Calculated properties

## WAl5 (space group P6322), Nb substituting for W, 1 in 6
LDA results
N(E) within ~0.4 eV of E$_F$: 0.191 states/eV per atom

## GeSi15 (space group R3), Al substituting for Si (site 5 of 7), 1 in 30
r2SCAN results
remark: doubtful
N(E) within ~0.4 eV of E$_F$: 0.136 states/eV per atom

## TaWRu$_6$ (space group P4/mmm, #123), neutral Ta vacancy (V$_\text{Ta}$), 32-atom cell
r2SCAN results
N(E) within ~0.4 eV of E$_F$: 1.090 states/eV per atom

## MoIr2Co (space group I4/mmm), neutral H interstitial, 32-atom cell
LDA results
N(E) within ~0.4 eV of E$_F$: 1.008 states/eV per atom
spin polarisation in the vicinity of the Fermi level: -10.65 %
total spin magnetic moment of the cell: 6.886 μ_B
maximum site-projected spin moment: 0.775 μ_B

## La$_3$Y$_5$S$_8$ (space group R$\bar{3}$m, #166), neutral H at an interstitial site (H$_\text{i}$), 32-atom cell
r2SCAN results
N(E) within ~0.4 eV of E$_F$: 0.456 states/eV per atom

## Ti3AlC (space group R-3m), Se substituting for C, 1 in 7
HSE12s results
N(E) within ~0.4 eV of E$_F$: 0.595 states/eV per atom

## Nb6PtAg (space group Pm-3), Cu substituting for Pt, 1 in 4
HSE06 results
N(E) within ~0.4 eV of E$_F$: 0.844 states/eV per atom

## SrIrSiGe$_2$ (space group Fmm2, #42)
LDA results
N(E) within ~0.4 eV of E$_F$: 0.365 states/eV per atom

## Y$_3$AlN (space group Pm$\bar{3}$m, #221), Al-site Zn (Zn$_\text{Al}$), 1 in 7
r2SCAN results
N(E) within ~0.4 eV of E$_F$: 0.365 states/eV per atom

## In$_3$AlSb$_4$ (space group P$\bar{1}$, #2)
PBEsol results
N(E) within ~0.4 eV of E$_F$: 0.549 states/eV per atom

## Mg$_6$Ga$_5$Al (space group Immm, #71)
SCAN+rVV10 results
N(E) within ~0.4 eV of E$_F$: 0.337 states/eV per atom

## Ga5AlN5As (space group Cm), P substituting for N (site 3 of 5), 1 in 15
HSE06 results
N(E) within ~0.4 eV of E$_F$: 0.027 states/eV per atom

## Mg$_6$RhAg$_2$ (space group P$\bar{3}$m1, #164), neutral antisite Rh on the Ag sublattice (Rh$_\text{Ag}$), 36-atom cell
r2SCAN results
N(E) within ~0.4 eV of E$_F$: 0.357 states/eV per atom

## Cu$_8$LiZn$_5$ (space group C2/m, #12)
HSE06 results
N(E) within ~0.4 eV of E$_F$: 0.215 states/eV per atom

## CaLaAg$_4$Si$_4$ (space group P4/mmm, #123), Si-site Ge (Ge$_\text{Si}$) (site 1 of 2), 1 in 16
HSE06 results
N(E) within ~0.4 eV of E$_F$: 0.227 states/eV per atom

## Ba2CaIn2Sb4 (space group C2/m)
PBEsol results
remark: doubtful
N(E) within ~0.4 eV of E$_F$: 0.294 states/eV per atom